r²SCAN molecular dynamics predicts that the recoil ejection of H from the surface of rearranged form of amorphous HfO2 with F, then modified (added HF: 0.8 per nm²) (kick along the outward normal to the H atom, which has 1 H-O bond to the surface and lies 2.64 Å below the highest atom, 1.19 nm² cell at 0 K, one trajectory after a recoil of 7.959 eV) (remark: a learned potential made the glass) has a restoring force on the hydrogen atom at t = 16.8 fs of 0.77 eV/Å, a restoring force on the hydrogen atom at t = 23.24 fs of 0.14 eV/Å and a restoring force on the hydrogen atom at t = 29.98 fs of 0.02 eV/Å. r²SCAN molecular dynamics gives the recoil ejection of H from the surface of Si(111) with H beyond one per top Si atom, the excess being 1.7 per nm² (kick along the outward normal to the H atom, which has 1 H-Si bond to the surface and is outermost, 1.15 nm² cell at 0 K, one trajectory after a recoil of 3.591 eV) a restoring force on the hydrogen atom at t = 2.18 fs of 2.90 eV/Å, a restoring force on the hydrogen atom at t = 5.09 fs of 2.30 eV/Å, a restoring force on the hydrogen atom at t = 9.58 fs of 0.71 eV/Å and a restoring force on the hydrogen atom at t = 14.97 fs of 0.33 eV/Å.